Calculations on a surface F atom (bonded to Al; accepting an H bond from Cl; 0.4 Å above the adsorbate-free surface's top heavy atom) beside intact adsorbed HCl on a-Al₂O₃ (7.2 F/nm²) (coverage 0.90 per nm²) with r2SCAN ΔSCF on r2SCAN+rVV10 geometries (remark: its lab check passed, but had no case like this; one small patch, and a learned potential made the glass; the surface is metastable, as it has a lower form; a bond of the surface opens) yield a F 1s core-level binding energy (CLBE, from the surface's pre-adsorption vacuum level, aligned to one measured peak) of 691.97 eV.
With PBEsol ΔSCF on r2SCAN+rVV10 geometries, we obtain for an F atom (bonded to C, and to Hf of the surface) of intact adsorbed hexafluoroacetylacetone (enol) on hydroxylated monoclinic HfO₂ (1̄11) facet with 2.3 terminal OH and 2.3 μ-OH groups per nm² (coverage 0.76 per nm²) (remark: its lab check passed, but had no case like this; at best metastable, as a reacted form is lower; a bond of the surface opens) a F 1s core-level binding energy (CLBE, from the surface's pre-adsorption vacuum level, aligned to one measured peak) of 692.92 eV.
With r2SCAN ΔSCF on r2SCAN+rVV10 geometries, we obtain for an F atom (bonded to 3 Ru of the surface; one of 2 alike) of reacted XeF2 (split into Xe (on Ru) and 2 × F (on Ru)) on bare Ru(0001) surface (coverage 0.99 per nm²) (remark: its lab check passed, but had no case like this; other products may be lower) a F 1s core-level binding energy (CLBE, Fermi-level reference, aligned to one measured peak) of 683.15 eV.
With r2SCAN ΔSCF on r2SCAN+rVV10 geometries, we obtain for an F atom (bonded to Si of the surface) of reacted F2 (split into CH3F (with CH3 from the slab, with no bond to the surface) and F (on Si)) on α-cristobalite SiO₂(101) surface with 4.9 Si-CH₃ groups per nm² (coverage 0.61 per nm²) (remark: its lab check passed, but had no case like this; other products may be lower) a F 1s core-level binding energy (CLBE, from the surface's pre-adsorption vacuum level, aligned to one measured peak) of 691.68 eV.
With r2SCAN ΔSCF on r2SCAN+rVV10 geometries, we obtain for an F atom (bonded to Hf, and to Ti of the surface; one of 4 alike) of intact adsorbed HfF4 on bare TiN (100) substrate (coverage 0.86 per nm²) (remark: its lab check passed, but had no case like this) a F 1s core-level binding energy (CLBE, Fermi-level reference, aligned to one measured peak) of 685.90 eV.
With PBEsol ΔSCF on r2SCAN+rVV10 geometries, we obtain for an F atom (bonded to Si of the surface; one of 3 alike) of reacted ClF3 (split into Cl (on Si) and 3 × F (on Si)) on Si(100)-(2×1) with the dangling bond of every dimer atom saturated by one H (coverage 0.85 per nm²) (remark: other products may be lower) a F 1s core-level binding energy (CLBE, from the surface's pre-adsorption vacuum level, aligned to one measured peak) of 690.61 eV.
With HSE06 ΔSCF on r2SCAN+rVV10 geometries, we obtain for an F atom (bonded to Hf; accepting an H bond from N; F-Hf 1.98 Å; one of 3 alike) of intact adsorbed HfF4 on a-Si₃N₄ surface at coverages of 4.3 nm⁻² for NH₂ and 4.3 nm⁻² for NH (coverage 0.86 per nm²) (remark: its lab check passed, but had no case like this; one small patch, and a learned potential made the glass; the surface is metastable, as it has a lower form) a F 1s core-level binding energy (CLBE, from the surface's pre-adsorption vacuum level, aligned to one measured peak) of 688.32 eV.
With r2SCAN ΔSCF on r2SCAN+rVV10 geometries, we obtain for an F atom (bonded to C; one of 3 alike) of intact adsorbed hexafluorobutadiene on Mo(110), with half a layer of O in threefold hollows (2×1) (coverage 0.89 per nm²) (remark: its lab check passed, but had no case like this; a bond of the surface opens) a F 1s core-level binding energy (CLBE, Fermi-level reference, aligned to one measured peak) of 685.97 eV.